{"formula": "diamond cubic Si", "sg": "Fd-3m", "case": "Pt on Si's site next to interstitial O, charge +1, spin 1/2, about Cs symmetry, nucleus: Si with 3 Si at 2.36 to 2.39 Å and 1 Pt at 2.37 Å, 2.37 Å from the atom with the most spin, mean of 2 alike", "xc": "r2SCAN on HSE06 geometries", "remark": "probably depends on the cell's size; the isotropic part lacks core polarization", "isotropic hyperfine constant a(²⁹Si) [MHz]": -14.0, "²⁹Si dipolar hyperfine coupling T (A∥ = a_iso + 2T) [MHz]": -8.00}
{"formula": "Si2N2O", "sg": "Cmc21", "case": "P on Si's site, charge -2, spin 1/2, about C1 symmetry, nucleus: Si with 1 O at 1.62 Å and 3 N at 1.71 to 1.72 Å, 2.73 Å from the atom with the most spin", "xc": "PBEsol on HSE06 geometries", "remark": "this charge is never the stable one; the isotropic part lacks core polarization", "isotropic hyperfine constant a(²⁹Si) [MHz]": -25.2, "²⁹Si dipolar hyperfine coupling T (A∥ = a_iso + 2T) [MHz]": -1.90}